Calculated properties

NH$_2$NH adsorbate on the N/Ti-terminated TiN(100) facet | rev-vdW-DF2 | minimum adsorbate–surface N–Ti distance: 2.03 Å | max. N-H bond length (adsorbate): 1.03 Å | intramolecular N–N bond length of the adsorbed species: 1.45 Å
NH3 adsorbed on Si-terminated C49-TiSi2(021) (axes a < c < b) | rev-vdW-DF2 | minimum adsorbate–surface N–Ti distance: 2.32 Å | intramolecular N–H bond length of the adsorbed species: 1.03 Å
SiH3(NEt2) adsorbed on hydroxylated anatase TiO2(001), with 4.7 terminal OH per nm², adsorbed without dissociation, 0.78/nm² | r2SCAN+rVV10 (remark: the real surface's reconstruction is left out; at best metastable, as a reacted form is lower in r2SCAN+rVV10) | shortest N-Ti bond length between adsorbate and surface: 2.30 Å | shortest H-Ti bond length between adsorbate and surface: 1.85 Å | shortest Si-O bond length between adsorbate and surface: 1.69 Å | largest Δd(Si-H) on adsorption: 0.214 Å | largest Δd(Si-N) on adsorption: 0.159 Å | largest Δd(C-N) on adsorption: 0.034 Å
NH3 adsorbed on bare Ti(0001), coverage 0.84 per nm², intact | rev-vdW-DF2 (remark: the program warned about an electronic state) | shortest N-Ti bond length between adsorbate and surface: 2.20 Å